Simulation summary

Calculations on a 2D slab of TiCr3Te8 [R-3m, #166] (2 layers) with hybrid DFT (HSE06) yield a calculated bandgap of 0.00 eV. With DFT (r2SCAN), we obtain for substitutional cadmium on the gold site (Cd_{Au}) in PdAuSn [I4mm, #107] (1 in 9) a substitutional energy of 0.03 eV. Calculations on substitutional gold on the ruthenium site (Au_{Ru}) in ScRuAl5 [P4/mmm, #123] (1 in 4) with LAK (remark: doubtful: it includes the strain energy of another functional's geometry) yield a substitutional energy of 1.16 eV. Calculations on LaCuPdSb2 [P4/nmm, #129] with DFT (r2SCAN) yield a unit-cell parameter a of 4.642 Å and a lattice parameter c of 10.40 Å. Calculations on Ti4Mo2Si5 [C2/c, #15] with SOGGA11 yield a DOS within ~0.4 eV of EF of 0.516 states/eV per atom. Calculations on substitutional iodine on the sulfur site (I_{S}) (3-fold site) in Ag2Cr2SiS6 [C2/m, #12] (1 in 18) with hybrid DFT (HSE06) (remark: not the ground state; doubtful: it includes the strain energy of another functional's geometry) yield a substitutional energy of 1.32 eV. Calculations on Ta4TiC5 [Immm, #71] with DFT (r2SCAN) yield an atomic volume of 11.0 Å3/atom. As measured, KMnCl3 (orthorhombic, Pnma) has an ordered moment of 3.78 μB (for Mn, 1.4 K). Calculations on KMnCl3 [P-1] with DFT (PBEsol) yield a max. atomic spin moment ms of 4.145 μB. Calculations on Fe12NiCo2Pt [Pmmm] with DFT (PBEsol) yield a DOS within ~0.4 eV of EF of 0.860 states/eV per atom, a spin polarization near the Fermi level of -27.44 % and a max. atomic spin moment ms of 2.684 μB. Calculations on the (110) Ni3Cu surface [P4/mmm, #123] (5.2 Å film) with r²SCAN+rVV10 yield a DOS within ~0.2 eV of EF of 1.117 states/eV per atom, a spin polarization near the Fermi level of -72.24 % and a max. atomic spin moment ms of 0.862 μB. Calculations on NbW6Mo [Cmmm] with optB88-vdW yield a DOS within ~0.4 eV of EF of 0.444 states/eV per atom. With PET-OMAD-S (machine-learned potential), we obtain for Hf2Te [C2/m, #12] an atomic volume of 23.3 Å3/atom. Calculations on a (001)-oriented film of chromium tetraphosphide (about 11 Å thick) with PBEsol+DMFT yield a long-time d-shell moment in the paramagnet (maximum over sites) of 1.568 μB and a highest instantaneous on-site magnetic moment of the d electrons of 2.358 μB. Calculations on La2NiZnO6 [C2/m] with hybrid DFT (HSE06) yield a calculated largest energy gap near the Fermi level of 2.068 eV and a calculated gap between the highest occupied and lowest unoccupied levels of 2.068 eV. With MACE-MPA-0+D3(BJ) (machine-learned potential), we obtain for the neutral antimony self-interstitial (Sb_{i}) in CsKAgSb [P21/m, #11] (32-atom cell, from the pure elements) a defect formation enthalpy ΔHf of 1.02 eV. With DFT (PBEsol), we obtain for ScAgSe2 [P-3m1, #164] a calculated bandgap of 0.39 eV. Calculations on Cd2Si2Sb3As [C2, #5] with SevenNet-l3i5 (machine-learned potential) yield an incompressibility of 43 GPa. With DFT (r2SCAN), we obtain for the (110) FeCo3Ge surface [Cmcm, #63] (7.6 Å film) a vacuum work function of 4.39 eV. With DFT (r2SCAN), we obtain for the (101) AuAl surface [I4/mcm, #140] (10.5 Å film) a DOS within ~0.2 eV of EF of 0.328 states/eV per atom. With BEEF-vdW, we obtain for the (100) Sc2ZrIn surface [I4/mmm, #139] (13.1 Å film) a DOS within ~0.2 eV of EF of 1.627 states/eV per atom. With DFT (r2SCAN), we obtain for substitutional rhenium on the germanium site (Re_{Ge}) in alpha-germanium telluride [R3m, #160] (1 in 27) a total magnetic moment per cell of 1 μB and a max. atomic spin moment ms of 0.684 μB. With DFT (PBEsol), we obtain for a (100)-oriented film of MnNi4Ge (about 11 Å thick (on the ordered crystal's own axes), with Pd for the outermost Ni) a vacuum work function of 4.71 eV. Calculations on the (0001) surface of Pt2Ga2Al [P-3m1] (10.3 Å film) with rev-vdW-DF2 (remark: doubtful: it includes the strain energy of another functional's geometry) yield a surface energy of 1.27 J/m^2. Calculations on InSn2Te4 [I-42d, #122] with WC yield a calculated bandgap of 0.00 eV.